First-principles data

P in Cmce, A17 structure with a shortest and b longest, sheared along [101] on (010), other stresses relaxed by r2SCAN+rVV10 -> P–P distance for the most elongated P–P neighbor pair under 14% shear strain 2.250 angstrom, P–P distance for the most elongated P–P neighbor pair under 15.8% shear strain 2.250 angstrom, P–P distance for the most elongated P–P neighbor pair under 17.5% shear strain 2.251 angstrom